crystal, space group, theory, volume per atom [Å3/atom]
SrBiInCl6, #163, r2SCAN+rVV10, 33
Fr2RbCuF6, #225, DFT (r2SCAN), 20